First-principles data

Task: estimate the r²SCAN on HSE06 geometries result for cadmium at the zirconium position (CdZr) in monoclinic ZrO<sub>2</sub> (charge -1, spin 1/2, about C1 symmetry, nucleus: O with 2 Zr at 2.10 to 2.15 Å, 1 O at 2.39 Å and 1 Cd at 2.48 Å, with the most spin) (remark: this charge is never the stable one; in a test radical the isotropic part was over 25% off the all-electron value).
Answer: isotropic hyperfine parameter a for ¹⁷O -80.6 MHz and anisotropic ¹⁷O hyperfine coupling constant b (A∥ = a + 2b) -100 MHz

Q: What does DD-PBE0 on HSE06 geometries give for tellurium at the oxygen position (TeO) in monoclinic HfO<sub>2</sub> (space group P2<sub>1</sub>/c, #14) (charge -1, spin 1/2, on the O site with 3 Hf at a mean 2.08 Å, about C1 symmetry, nucleus: O with 4 Hf at 2.13 to 2.21 Å, 2.13 Å from the atom with the most spin)?
A: The isotropic hyperfine parameter a for ¹⁷O is 0.88 MHz, the anisotropic ¹⁷O hyperfine coupling constant b (A∥ = a + 2b) is -3.20 MHz, the ¹⁷O quadrupolar coupling constant C<sub>Q</sub> is -1.06 MHz and the spin density integrated over the atom's Voronoi cell is 0.043 electrons.

Q: What does r²SCAN on HSE06 geometries give for Sc on Hf's site next to Sc on Hf's site in HfZrO4 (space group Pc) (polar orthorhombic phase, Hf and Zr in alternate (001) planes, charge -1, spin 1/2, about C1 symmetry, nucleus: O with 1 Sc at 2.06 Å, 1 Zr at 2.11 Å and 1 Hf at 2.16 Å, 2.63 Å from the atom with the most spin) (remark: this charge is never the stable one; in a test radical the isotropic part was over 25% off the all-electron value)?
A: The isotropic hyperfine parameter a for ¹⁷O is -18.3 MHz and the anisotropic ¹⁷O hyperfine coupling constant b (A∥ = a + 2b) is -15.8 MHz.

Q: What does r²SCAN on HSE06 geometries give for platinum at the aluminum position (PtAl) in corundum (Al<sub>2</sub>O<sub>3</sub>) (charge +2, spin 1/2, about C1 symmetry, nucleus: O with 3 Al at 1.87 to 2.02 Å and 1 Pt at 1.96 Å, 1.96 Å from the atom with the most spin, mean of 2 alike) (remark: in a test radical the isotropic part was over 25% off the all-electron value)?
A: The isotropic hyperfine parameter a for ¹⁷O is -7.07 MHz and the anisotropic ¹⁷O hyperfine coupling constant b (A∥ = a + 2b) is -8.57 MHz.

Q: What does DD-PBE0 on HSE06 geometries give for cobalt at the magnesium position (CoMg) in cubic MgO (space group Fm-3m, #225) (charge 0, spin 3/2, about D2h symmetry, nucleus: O with 5 Mg at 2.09 to 2.10 Å and 1 Co at 2.12 Å, 2.12 Å from the atom with the most spin, mean of 2 alike)?
A: The isotropic hyperfine parameter a for ¹⁷O is -11.0 MHz, the anisotropic ¹⁷O hyperfine coupling constant b (A∥ = a + 2b) is -2.36 MHz, the ¹⁷O quadrupolar coupling constant C<sub>Q</sub> is -1.04 MHz and the spin density integrated over the atom's Voronoi cell is 0.042 electrons.

Task: estimate the HSE06 result for La on Hf's site next to La on Hf's site in HfSiO4 (space group I41/amd) (charge -1, spin 1/2, about C2h symmetry, nucleus: O with 1 Si at 1.61 Å, 1 Hf at 2.16 Å and 1 La at 2.27 Å, 4.18 Å from the atom with the most spin, mean of 2 alike).
Answer: isotropic hyperfine parameter a for ¹⁷O -7.78 MHz, anisotropic ¹⁷O hyperfine coupling constant b (A∥ = a + 2b) -8.51 MHz, spin density integrated over the atom's Voronoi cell 0.048 electrons, s-projected spin magnetization within the atom's PAW sphere 0.001 electrons and p-projected spin magnetization within the atom's PAW sphere 0.044 electrons

Q: What does HSE06 give for iridium at the silicon position (IrSi) in alpha-quartz SiO<sub>2</sub> (space group P3<sub>2</sub>21, #154) (charge -1, spin 1, about C2 symmetry, nucleus: O with 2 Si at 1.59 to 1.61 Å, 4.35 Å from the atom with the most spin, mean of 2 alike)?
A: The isotropic hyperfine parameter a for ¹⁷O is -0.59 MHz, the anisotropic ¹⁷O hyperfine coupling constant b (A∥ = a + 2b) is -0.17 MHz, the ¹⁷O quadrupolar coupling constant C<sub>Q</sub> is -5.28 MHz, the asymmetry of the EFG tensor is 0.19, the spin density integrated over the atom's Voronoi cell is 0.002 electrons and the p-projected spin magnetization within the atom's PAW sphere is 0.001 electrons.

Q: What does HSE06 give for titanium at the yttrium position (TiY) in cubic Y<sub>2</sub>O<sub>3</sub> (charge 0, spin 1/2, on the Y site with 6 O at a mean 2.28 Å, about S6 symmetry, nucleus: O with 1 Ti at 2.15 Å and 3 Y at 2.28 to 2.32 Å, 2.15 Å from the atom with the most spin, mean of 6 alike)?
A: The isotropic hyperfine parameter a for ¹⁷O is 1.72 MHz, the anisotropic ¹⁷O hyperfine coupling constant b (A∥ = a + 2b) is -1.95 MHz, the ¹⁷O quadrupolar coupling constant C<sub>Q</sub> is -1.49 MHz, the asymmetry of the EFG tensor is 0.24 and the spin density integrated over the atom's Voronoi cell is 0.011 electrons.